Computed values

Crystal	Symmetry	System	Functional	Result
Co5GaMn6	#65	-	PBEsol+DMFT	largest lasting moment of a d shell in the paramagnet 3.353 μB; largest instantaneous moment of a d shell 3.553 μB
hcp Fe	-	-	PBEsol+DMFT	largest lasting moment of a d shell in the paramagnet 0.310 μB; largest instantaneous moment of a d shell 1.850 μB
CrGa2Ir	#225	Co at the Ir position, 1 in 8	PBEsol+DMFT	largest lasting moment of a d shell in the paramagnet 3.268 μB; largest instantaneous moment of a d shell 3.538 μB
AlCoMo3Nb3	#146	-	PBEsol+DMFT	largest lasting moment of a d shell in the paramagnet 0.599 μB; largest instantaneous moment of a d shell 1.776 μB
O7Sr2V2	#2	neutral interstitial Sr, 44-atom cell	PBEsol+DMFT	largest lasting moment of a d shell in the paramagnet 0.966 μB; largest instantaneous moment of a d shell 1.600 μB
BFeSr(100) surface	#129	3.7 Å film	PBEsol+DMFT	largest lasting moment of a d shell in the paramagnet 0.369 μB; largest instantaneous moment of a d shell 1.734 μB; mass enhancement of the quasiparticles 1.284
tetrataenite (FeNi)	-	Cr at the Fe position, 1 in 16	PBEsol+DMFT	largest lasting moment of a d shell in the paramagnet 2.256 μB; largest instantaneous moment of a d shell 2.696 μB
CoPdSi2Zr	#22	-	PBEsol+DMFT	largest lasting moment of a d shell in the paramagnet 0.429 μB; largest instantaneous moment of a d shell 1.420 μB; mass enhancement of the quasiparticles 1.457
Co2RhSc3	#123	-	PBEsol+DMFT	largest lasting moment of a d shell in the paramagnet 0.217 μB; largest instantaneous moment of a d shell 1.412 μB; mass enhancement of the quasiparticles 1.411
AlCo3(11-20) surface	#187	3.8 Å film	PBEsol+DMFT	largest lasting moment of a d shell in the paramagnet 1.456 μB; largest instantaneous moment of a d shell 1.819 μB; mass enhancement of the quasiparticles 3.343
Cs2LiCrBr6	P-3m1	-	PBEsol+DMFT	largest lasting moment of a d shell in the paramagnet 3.163 μB; largest instantaneous moment of a d shell 3.332 μB
AlCu3S4	#121	P at the S position, 1 in 16	PBEsol+DMFT	largest lasting moment of a d shell in the paramagnet 0.036 μB; largest instantaneous moment of a d shell 0.524 μB